hybrid DFT (HSE06) gives F on O's site next to interstitial H in theta-Al2O3 in C2/m (in its lowest form at each charge) (remark: the pair may not be bound; not checked against measurements) a relaxation volume for q = +2, E<sub>F</sub> at the VBM of 4.7 Å^3, a V<sub>rel</sub> (q = +2, E<sub>F</sub> = CBM) of 19.2 Å^3, a ∂E^f/∂ε<sub>biax</sub>, (001) plane, tensile ε > 0, q = +2, E<sub>F</sub> = VBM of -107 meV/% and a first derivative of the defect formation energy with respect to tensile strain, [100] uniaxial stress, q = +2, Fermi level pinned at the top of the valence band of -21 meV/%.
HSE06 on r2SCAN geometries gives an O atom (bonded to 1 In and 2 Zn; 1.72 Å from the defect) at interstitial H (charge -1; as a hydroxyl; nearest metals Zn at 2.6 Å, In at 2.8 Å, In at 2.8 Å, Zn at 2.9 Å and Zn at 3.1 Å) in reduced-density amorphous InGaZnO<sub>4</sub> (ρ = 4.75 g cm⁻³) (remark: such values missed their lab check; a learned potential made the glass; it may ionize in a larger cell; metals trap two of the electrons, and in HSE06 such forms are almost never as stable as charge +1) a C_Q(¹⁷O) of 3.17 MHz.
hybrid DFT (HSE06) predicts that a Cu atom occupying a Hf lattice site in m-hafnium oxide (charge -1, spin 1, about C1 symmetry, nucleus: O with 3 Hf at 2.13 to 2.22 Å and 1 Cu at 2.15 Å, 2.15 Å from the atom with the most spin) (remark: the ground state is unsure) has a ¹⁷O isotropic hyperfine coupling constant of -17.6 MHz, a ¹⁷O anisotropic HFCC A<sub>aniso</sub> (A∥ = A<sub>iso</sub> + 2A_aniso) of -8.83 MHz, a nuclear quadrupole coupling constant of ¹⁷O of -1.95 MHz, an asymmetry parameter of the electric-field-gradient (EFG) tensor of 0.25, a Voronoi atomic spin population ρ of 0.103 electrons and a s-orbital spin population in the atom's PAW sphere of 0.005 electrons.
DFT (r2SCAN) predicts that an O atom (bonded to 4 In; to 3 In without the defect; 3.34 Å from the defect) at interstitial H (charge -1; as H on metal; nearest metals In at 1.8 Å, In at 1.9 Å, Zn at 2.9 Å, In at 3.0 Å and Zn at 3.4 Å) in a-InZnO (In:Zn = 2:1) (remark: not checked against measurements; a learned potential made the glass; usually not the lowest form at this charge; without the cell's charged background, about 0.2 eV higher per unit of positive charge; with the core hole its sign may differ) has an initial-state O 1s core-level binding energy shift relative to the O average in the defect-free film of -0.16 eV and a defect-induced initial-state shift in the O 1s binding energy of the same atom of 0.04 eV.